Computed values

wurtzite ZnO with 50% Be on the cation sublattice, fully relaxed, single Zn24Be24O48 SQS, single domain
functional: r2SCAN+rVV10
remark: this method missed its lab check; functionals disagree widely
piezoelectric modulus d33: 4.7 pm/V
film piezoelectric modulus d33,f under substrate clamping, along c: 2.50 pm/V

bixbyite In2O3, N on the O site, charge 0, spin 1/2, about C1 symmetry, nucleus: O with 4 In at 2.15 to 2.25 Å, 2.89 Å from the atom with the most spin
functional: PBEsol on HSE06 geometries
a_iso(¹⁷O): -3.33 MHz
¹⁷O anisotropic hfi parameter (A∥ − a)/2: -7.40 MHz
oxygen-17 quadrupole coupling constant (QCC): 2.29 MHz
Voronoi atomic spin population ρ: 0.043 electrons

Ta(NtBu)(NEtMe)3 adsorbed on α-cristobalite SiO2(101) with 4.9 single silanols per nm², coverage 0.61 per nm², intact
functional: HSE06-D3//r2SCAN+rVV10
remark: the same calculation in r2SCAN+rVV10 missed its lab check
energy of adsorption, negative when adsorption is favorable: -1.23 eV

HfO2 in Pca21, interstitial K, in the lowest form on its migration path
functional: DFT (r2SCAN)
remark: a rival form or path lies close; not checked against measurements
V_rel (q = +1, EF = VBM): 18.7 Å^3
relaxation volume for q = +1, EF at the CBM: 20.4 Å^3

SiH3Cl(ads) → SiH2Cl(ads) + H(ads) on tetragonal MoSi2(112) (Si termination, Si precoverage 16.9 nm⁻²), supercell area of 1.24 nm²
functional: RPBE//rev-vdW-DF2
remark: the surface itself rearranges; the layer rearranges into a lower form than its reference; the layer has a lower arrangement that the search missed; counts from the reactant's rearranged layer; the reactant is unbound in this method, so this means little
activation energy from the adsorbed reactant: 0.47 eV

Si(100)-(2×1), with one H on each dimer atom, reaction Si-H* + SiH3Me → Si-SiH2Me* + H2 (SiH3Me = methylsilane), 1.18 nm² cell
functional: r2SCAN+rVV10
remark: not checked against measurements
reaction energy from the separated reactants to the adsorbed products: -0.24 eV
ΔEr for non-interacting reactants going to non-interacting products: -0.20 eV
ΔE_des (gaseous product): 0.04 eV

CH2NCH(ads) → CHNCH(ads) + H(ads) on IrAl(110) with mixed Al/Ir termination
functional: optB88-vdW//rev-vdW-DF2
remark: not checked against measurements
ΔrE for separately adsorbed species: -0.27 eV

NHNH adsorbed on Mo(111)
functional: optB88-vdW//rev-vdW-DF2
remark: the same calculation in rev-vdW-DF2 missed its lab check on binding energies
free energy of adsorption with harmonic vibrational contributions at 200 °C and 10 Pa: -1.72 eV
free energy of adsorption with harmonic vibrational contributions at 300 °C and 10 Pa: -1.46 eV
free energy of adsorption with harmonic vibrational contributions at 400 °C and 10 Pa: -1.21 eV

amorphous InGaZnO4, Zn atom (bonded to 5 O; 3.26 Å from the defect) at an O vacancy holding one H (charge +1; as H on metal; the missing O was bonded to 1 In, 1 Ga and 2 Zn; nearest metals Ga at 2.0 Å, Zn at 2.2 Å, Zn at 2.4 Å, In at 3.0 Å and Ga at 3.1 Å)
functional: LAK on r2SCAN geometries
remark: such values missed their lab check; a learned potential made the glass
⁶⁷Zn C_Q: 16.4 MHz

gas-phase dissociative electron attachment e⁻ + SiF3(OEt) → SiF3⁻ + OEt
functional: B2GP-PLYP-D3(BJ)//ωB97X-D3(BJ)
remark: not checked against measurements; a structure keeps a stray imaginary mode
thermodynamic energy threshold E_thr at 0 K: 3.07 eV

5-layer stack of WSe2 in AbA CaC BcB CbC BcB stacking, bottom-up stacking notation, uppercase anions
functional: optB86b-vdW
remark: not checked against measurements
in-plane lattice constant held at the single-layer value: 3.297 Å
interlayer binding energy per unit area per interface: 25.13 meV/Å²
electrostatic potential difference (vacuum above minus vacuum below): 101.5 mV
vertical 2D polarization (up is positive): 0.899 pC/m

an isolated pair of neutral P and Bi atoms, lowest electronic state found, relative to the separate atoms
functional: scalar-relativistic Hartree-Fock
remark: not checked against measurements
two-body interaction energy at 0.3 Å separation: 7397.3 eV
two-body interaction energy at 0.35 Å separation: 5012.3 eV
two-body interaction energy at 0.4 Å separation: 3505.7 eV
two-body interaction energy at 0.45 Å separation: 2506.8 eV
two-body interaction energy at 0.5 Å separation: 1836.0 eV
two-body interaction energy at 0.6 Å separation: 1052.0 eV